First-principles data

1. *(CH3)3CNH → *(CH3)3CN + *H over Mo(321): rev-vdW-DF2 (remark: not checked against measurements) reaction energy relative to isolated adsorbed species, without coadsorbate interactions -0.57 eV
2. reaction CH3C(C)CHC(C)CH* + O* → CH3C(C)CHC(C)C* + OH* on the Ru(0001) surface: rev-vdW-DF2 (remark: not checked against measurements) reaction energy relative to isolated adsorbed species, without coadsorbate interactions 0.72 eV
3. the reaction CH3CH* + O* → CH3C* + OH* on Rh(211): optB88-vdW//rev-vdW-DF2 (remark: not checked against measurements) reaction energy relative to isolated adsorbed species, without coadsorbate interactions -0.62 eV
4. the reaction CHOH* → COH* + H* on Si/Ti-terminated Ti5Si3(0001): rev-vdW-DF2 (remark: not checked against measurements; the program warned about an electronic state) reaction energy relative to isolated adsorbed species, without coadsorbate interactions -0.81 eV
5. bare TiN(100), reaction [C5H7O2]* + MoOCl4 → Cl* + [C5H7O2]MoOCl3* at a full inhibitor layer of acetylacetone (enol) (bound by Hacac → C5H7O2* + ½ H2; 3.4 per nm²), 1.78 nm² cell: optB88-vdW//r2SCAN+rVV10 (remark: not checked against measurements; in the adsorbed product the ligand only bridges to the surface) ΔE_rxn (separated reactants → adsorbed products) 0.02 eV
6. clean Cu(111), reaction [C4H9O3P]H* + HfCp(NMe2)3 → [C4H9O3P]Hf(C5H5)(NMe2)2* + HNMe2 (HfCp(NMe2)3 = (cyclopentadienyl)tris(dimethylamido)hafnium) at a full inhibitor layer of butylphosphonic acid (bound by BuPO3H2 → PC4H10O3* + ½ H2; 5.4 per nm²), less one molecule per cell,, 1.48 nm² cell: r2SCAN+rVV10 (remark: not checked against measurements; the reference layer relaxed to a lower form) ΔE_rxn (separated reactants → adsorbed products) 0.79 eV
7. elementary step Mo(NH)(PF3)3* → Mo(PF3)3* + NH* on the Mo/N termination of β-Mo2N(001): r2SCAN+rVV10//rev-vdW-DF2 (remark: this method puts whole depositions too far uphill) reaction energy relative to isolated adsorbed species, without coadsorbate interactions 0.13 eV
8. a-Al2O3 (7.2 OH/nm²), reaction SiMe(NMe2)3 → SiMe(NMe2)2* + NMe2* (SiMe(NMe2)3 = tris(dimethylamino)(methyl)silane), 1.11 nm² cell: rev-vdW-DF2//r2SCAN+rVV10 (remark: not checked against measurements; one patch of a glass that a learned potential made; other bonds change too; the slab has a lower form) ΔE_rxn (separated reactants → adsorbed products) -1.08 eV
9. clean Pt(111), reaction Hf(NMe2)4 → C8H23HfN4* + H* (by C-H scission; Hf(NMe2)4 = tetrakis(dimethylamido)hafnium) at a full inhibitor layer of (dimethylamino)trimethylsilane (bound by SiMe3(NMe2) → SiC5H14N* + ½ H2; 1.8 per nm²), 1.67 nm² cell: rev-vdW-DF2//r2SCAN+rVV10 (remark: not checked against measurements) ΔE_rxn (separated reactants → adsorbed products) 0.10 eV
10. otherwise unpassivated Si(001)-(2×1) with Ge in the topmost layer, reaction H* + H* → H2(g) (recombinative desorption) at the two atoms of one dimer (Ge-H and Ge-H), 2.36 nm² cell: HSE06-D3(BJ)//r2SCAN+rVV10 (remark: not checked against measurements; other bonds change too; the surface rearranged as it relaxed) net reaction energy to the desorbed, separated products 1.26 eV, reaction energy with products still adsorbed 1.14 eV, energy needed to release the adsorbed product into the gas phase 0.11 eV
11. a-SiO2 (4.1 OH/nm²), reaction [C4H7O2]* + Hf(NMe2)4 → NMe2* + [C4H7O2]Hf(NMe2)3 (Hf(NMe2)4 = tetrakis(dimethylamido)hafnium) at a full inhibitor layer of butanoic acid (bound by nPrCOOH + OH* → C4H7O2* + H2O; 3.4 per nm²), 1.45 nm² cell: ωB97M-V//r2SCAN+rVV10 (remark: not checked against measurements; one patch of a glass that a learned potential made; the slab has a lower form) ΔE_rxn (separated reactants → adsorbed products) -2.00 eV
12. hydroxylated monoclinic HfO2(-111), with 2.3 terminal OH and 2.3 bridging OH per nm², reaction O-H* + Hf(MeCp)2Me(OMe) → O-Hf(MeCp)2(OMe)* + CH4 (first ligand exchange), 1.31 nm² cell: ωB97M-V//r2SCAN+rVV10 (remark: not checked against measurements; other bonds change too) net reaction energy including product desorption, from separated reactants to separated products -2.85 eV, reaction energy excluding product desorption (separated reactants to adsorbed products) -3.25 eV, energy needed to release the adsorbed product into the gas phase 0.40 eV